| Formula | Space group | Method | Result |
|---|---|---|---|
| Cs2Ag2SeTe | P-6m2 | MACE-MPA-0 (machine-learned potential) | G_VRH 12.49 GPa; isotropic Young's modulus in the Voigt–Reuss–Hill (VRH) scheme 31.33 GPa; elastic constant C11 54.07 GPa; elastic constant C12 23.19 GPa; elastic constant C13 8.62 GPa; elastic constant C33 24.10 GPa |
| FeB (iron monoboride) | P-6m2 | WC | DOS within ~0.2 eV of E_F 0.440 states/eV per atom; ⟨v_F⟩ 3.639 10⁵ m/s |